DFT results

Q: What does PBEsol give for AlScN₂ (space group I4₁/amd) (pressure: 8 GPa)?
A: The relative change in volume ΔV/V_0 is -3.260 %.

Task: estimate the HSE06 result for Pt₇PdSi₄ (space group I4̄2m).
Answer: average volume per atom 15 Å³ per atom

Task: estimate the SOGGA11-X result for ScHgRbF₆ (space group P312) (+2.4% axial strain along [112̄0] at fixed cross-section).
Answer: calculated E_gap 7.7 eV

Task: estimate the MACE-MPA-0 (machine-learned potential) result for In₂Rh₃Ti (space group P4/mmm).
Answer: enthalpy of formation -0.6 eV atom⁻¹

Task: estimate the r2SCAN result for CsKSb2SSe3 (space group P1).
Answer: max. Γ phonon freq. (computed cell) 323.2 cm^-1 and enthalpy of mixing ΔH_mix from the P1 end members K₂Sb₂SSe₃ and Cs₂Sb₂SSe₃ 20.13 meV/atom

Q: What does r2SCAN give for AuPt₂Ba₃As₃ (space group R32) (remark: doubtful)?
A: The enthalpy of mixing ΔH_mix from the P6̄m2 end members BaAuAs and BaPtAs is -6.535 meV/atom.

Q: What does LDA give for Pb5CdSe3Te3 (space group P3m1)?
A: The enthalpy of formation is -0.4 eV atom⁻¹.

Task: estimate the QSGW result for InSrBaAsO₆ (space group F4̄3m).
Answer: calculated E_gap 3.2 eV

Task: estimate the PBEsol result for Al₅In₂N₄As₃ (space group Cm) (in the In₂Ga₅N₄As₃ lattice).
Answer: DOS within ~0.4 eV of E_F 0.109 states/eV per atom

Task: estimate the rigid-ion Morse (force field) result for Sn₂CaSr₃O₈ (space group Pm).
Answer: transverse elastic wave velocity in the polycrystal 3.085 km s⁻¹ and Debye temperature from elastic constants 419.4 K

Task: estimate the optB88-vdW result for LiTiHf (space group P4/nmm).
Answer: enthalpy of formation 0.2 eV atom⁻¹

Task: estimate the r2SCAN result for Au₂Ni₄MnMgN₂ (space group I4/mmm) (remark: not the ground state).
Answer: lowest optical-branch frequency at the BZ center (negative for an imaginary mode) 70.80 cm^-1

Task: estimate the PBEsol+DMFT result for Co3Ni2 (space group C2/m).
Answer: largest screened d-shell local moment in the paramagnetic phase 1.006 μB, maximum equal-time d-shell moment 1.675 μB and quasiparticle mass renormalization 2.562

Q: What does r2SCAN give for GaAl₃O₆ (space group Pc) (+1% strain applied along the [010] axis) (remark: without LO-TO splitting)?
A: The top zone-centre optical mode is 781 cm^-1.

Q: What does rVV10 give for Cu₂PbSrO₂Se₂ (space group P3m1) (in the SrPbCu₂O₂S₂ lattice)?
A: The calculated E_gap is 0.0 eV.

Task: estimate the PBEsol result for AlAgB₄ (space group Immm).
Answer: bulk modulus K 184 GPa

Task: estimate the HSE06 result for InSiCN (space group P3m1).
Answer: average volume per atom 13 Å³ per atom

Q: What does r2SCAN give for Al₂STeSe (space group Cc) (remark: doubtful)?
A: The m_e* is 0.37 m0.

Q: What does SevenNet-0 (machine-learned potential) give for InAl3AsSb3 (space group Cm)?
A: The average volume per atom is 30 Å³ per atom.

Task: estimate the LDA result for CdI2-type HfSe₂ (strained +3% in shear between [11̄00] and [0001]).
Answer: elastic strain energy 1.027 meV/atom and shear stress τ 0.457 GPa

Q: What does r2SCAN give for W2Ti (space group Cmmm)?
A: The mass density is 14.52 g/cm³, the average distance from each atom to its closest neighbor is 2.726 Å, the cell length a is 4.480 Å, the b lattice parameter is 13.47 Å, the c-axis lattice parameter is 3.149 Å and the average Ti-site bond length (8 nearest neighbors) is 2.748 Å.

Task: estimate the PBEsol result for AlGaAs₂ (space group Pmm2).
Answer: polycrystalline shear modulus in the Voigt-Reuss-Hill approximation 41.17 GPa, E_VRH 103.5 GPa, ν (Hill average) 0.257, H_V (empirical estimate) 6.216 GPa and longitudinal wave velocity of the polycrystalline aggregate 5.294 km s⁻¹

Task: estimate the PBEsol result for Hg₂Mg₂S₃Se (space group P3m1) (in the Mg₂Cd₂S₃Se lattice).
Answer: lowest optical-branch frequency at the BZ center (negative for an imaginary mode) 20.27 cm^-1

Q: What does PBEsol give for ZnNa₂O₂ (space group Ibam)?
A: The calculated E_gap is 1.4 eV.

Task: estimate the LDA result for InZn₂Sc (space group P4/mmm).
Answer: average volume per atom 17 Å³ per atom

Task: estimate the r2SCAN result for NaPVO4 (space group I-4).
Answer: net spin moment 0.4 μ_B/atom

Q: What does r2SCAN0 give for CdSiP₂ chalcopyrite?
A: The calculated minimum direct band gap is 2.804 eV.
Measurements on it find a smallest direct gap of 2.71 eV (300 K, reflectance spectra).

Task: estimate the r2SCAN result for Pb2Sn2SSe3 (space group Pmm2) (-1.5% uniaxial strain along [010]).
Answer: maximum first-shell bond length around selenium 3.229 Å and strain averaged over the two transverse directions 0.141 %

Task: estimate the HSE06 result for Pb₂SnSiO₈ (space group C2/m).
Answer: calculated minimum direct band gap 1.580 eV and hole effective mass (harmonic mean over directions) 1.709 m0

Q: What does BLYP give for CuSbSe (space group Pnma)?
A: The average volume per atom is 28 Å³ per atom.

Q: What does HSE06 give for In₄ZnCdO₈ (space group R3m) ((0001) in-plane biaxial strain of +1.6%)?
A: The calculated E_gap is 2.0 eV.

Task: estimate the LDA result for CuTi₂B₂ (space group P4/mbm).
Answer: DOS within ~0.2 eV of E_F 0.567 states/eV per atom